Computed values

compound  system  method  remark  result
amorphous SiO2 with 4.1 OH/nm²  reaction [C2H3O2]* + MoCl5 → Cl* + [C2H3O2]MoCl4 at a full inhibitor layer of acetic acid (bound by AcOH + OH* → C2H3O2* + H2O; 3.4 per nm²), less one molecule per cell,, simulation cell cross-section 1.45 nm²  HSE06-D3(BJ)//r2SCAN+rVV10  not checked against measurements; an unconfirmed saddle; one patch of a glass that a learned potential made; the slab has a lower form  ETS − E(separated reactants) 0.69 eV; activation barrier from the adsorbed state 1.79 eV
bare (0001) face of ruthenium  reaction Ru(EtCp)2 → C14H17Ru* + H* (by C-H scission; Ru(EtCp)2 = bis(ethylcyclopentadienyl)ruthenium) at a full inhibitor layer of hexafluoroacetylacetone (enol) (bound by Hhfac → C5HO2F6* + ½ H2; 2.5 per nm²), simulation cell cross-section 1.57 nm²  rev-vdW-DF2//r2SCAN+rVV10  not checked against measurements; the inhibitors move aside, over an unknown barrier  ETS − E(separated reactants) 0.48 eV; activation barrier from the adsorbed state 1.09 eV; inhibitor-induced shift in transition-state energy (inhibited minus uninhibited surface, each at its best site) 2.31 eV; ΔE_rxn (separated reactants → adsorbed products) -0.27 eV
a-Si3N4 with an areal density of 4.3 per nm² for NH2 and 4.3 per nm² for NH  reaction N-H* + Hf(MeCp)2Me(OMe) → N-Hf(MeCp)2(OMe)* + CH4 (Hf(MeCp)2Me(OMe) = methoxo(methyl)bis(methylcyclopentadienyl)hafnium) at a full inhibitor layer of acetylacetone (enol) (bound by Hacac + NH2* → C5H7O2* + NH3; 3.4 per nm²), less one molecule per cell,, simulation cell cross-section 1.16 nm²  r2SCAN+rVV10  not checked against measurements; an unconfirmed saddle; its edge-sharing tetrahedra may be unusually reactive; one patch of a glass that a learned potential made; the slab has a lower form  ETS − E(separated reactants) 1.39 eV; activation barrier from the adsorbed state 2.31 eV; inhibitor-induced shift in transition-state energy (inhibited minus uninhibited surface, each at its best site) 1.37 eV
bare W(110)  reaction Hf(OtBu)4 → Hf(OtBu)3* + OtBu* (Hf(OtBu)4 = tetrakis(tert-butoxo)hafnium) at a full inhibitor layer of pyridine (bound by pyridine → C5H4N* + ½ H2; 4.7 per nm²), 1.48 nm² cell  rev-vdW-DF2//r2SCAN+rVV10  not checked against measurements; a structure isn't fully relaxed; from a constrained structure, not a true saddle; the inhibitors move aside, over an unknown barrier  ETS − E(separated reactants) 4.66 eV; activation barrier from the adsorbed state 5.45 eV; inhibitor-induced shift in transition-state energy (inhibited minus uninhibited surface, each at its best site) 6.89 eV